Computed values

Compound & Case & Method & Remark & Harmonic wavenumber [cm-1] \\
\hline
(101) surface of α-cristobalite SiO$_{2}$ with 4.9 Q³ silanols/nm² & band of the Si-O stretch of OH bonded to Si (mixed with the motion of the slab's own bonds; the highest in wavenumber of 3 such; one mode per cell) at the reacting site after the step O-H* + SiPh(OMe)3 → O-SiPh(OMe)2* + MeOH, cell area 1.6 nm² & DFT-PBEsol & such values missed their lab check in r2SCAN+rVV10; another conformer than in r2SCAN+rVV10; the product may have lower forms & 1004 \\
β-Si3N4(0001) with 6.0 NH2 and 6.0 NH per nm² & band of the bend of CH bonded to two C (mixed with the skeletal bend at C bonded to two C and Si; the 8th highest in wavenumber of 9 such; one mode per cell) at the reacting site after the step N-H* + SiPh(OMe)3 → N-SiPh(OMe)2* + MeOH, 1.5 nm² cell & DFT-PBEsol & such values missed their lab check in r2SCAN+rVV10; the product may have lower forms & 729 \\
α-alumina & gallium–carbon defect pair (Ga$_{\mathrm{Al}}$–C$_{\mathrm{Al}}$), charge +3, C1 symmetry, local vibrational mode: the highest of 3 & RPBE at r²SCAN's lattice & its lab check passed, but had no case like this & 1390 \\
wurtzite gallium nitride & lithium–boron defect pair (Li$_{\mathrm{i}}$–B$_{\mathrm{Ga}}$), charge +1, Cs symmetry, local vibrational mode: the 2nd highest of 9 & PBEsol at r²SCAN's lattice & may lie within the host's longitudinal optical band & 756 \\
Si(001)-(2×1) surface terminated with hydrogen except at the reaction site & gain peak (mostly the umbrella of CH3 bonded to Si) in the infrared difference spectrum (after less before, reacting groups only, field normal to the surface, 20 cm-1 line width) of the step SiH3CH3(g) → SiH3* + CH3* (at the two atoms of one dimer (bare Si and bare Si)), cell area 2.4 nm² & r²SCAN+rVV10 & the product may have lower forms & 1256 \\
Mo(110) (clean) & band of the C-H stretch of CH2 bonded to C and two Mo (the lower in wavenumber of 2 such; one mode per cell) at the reacting site after the step Et* → CH2=CH2* + H* (earlier: Et is adsorbed alone), cell area 1.1 nm² & DFT-PBEsol & such values missed their lab check in r2SCAN+rVV10; the product may have lower forms & 2540 \\
zinc-blende SiGe & vacancy–boron defect pair (V$_{\mathrm{Si}}$–B$_{\mathrm{Ge}}$), an ordered alloy, charge 0, C3v symmetry, local vibrational mode: the 2nd highest of 3, in a phonon gap & PBEsol at r²SCAN's lattice & its lab check passed, but had no case like this; may depend on the cell's size and k-points & 269 \\
hydroxylated MgO(111), with 13.1 bridging OH per nm² & band of the skeletal bend at N bonded to two C and Hf (mixed with the antisymmetric Hf-N stretch of N bonded to two C and Hf; rock of CH3 bonded to N; one mode per cell) at the reacting site after the step O-H* + Hf(NMe2)4 → O-Hf(NMe2)3* + HNMe2, 0.9 nm² cell & rev-vdW-DF2 & such values missed their lab check in r2SCAN+rVV10; the product may have lower forms & 496 \\